Calculated properties

crystal  space group  system  theory  γ_surf [J/m2]
TaNbP2(010)  Imm2  5.0-Å-thick slab  DFT (PBE)  2.71